We ran r2SCAN on Ta3Ni5Sb5 (C2) and found that its formation energy is -0.3 eV per atom.